First-principles data

thermal ALD of Rh on Rh(111) from [RhCl(CO)2]2, then chd (doses: 10 Pa for 2 s then 100 Pa for 10 s, with 5 s purges, chd: 1,3-cyclohexadiene) was studied in a mean-field microkinetic model on optB88-vdW//rev-vdW-DF2 (worse than guessing on published processes) (remark: this model missed its lab check; the model has no sink for the precursor's carbon, so any that stays limits growth; no growth of Rh; that may be false, as this functional puts deposition too far uphill; a gap in growth may be false, as a full layer can jam in the model), where its net Rh growth per cycle (200 °C) equals 0.012 atoms/nm².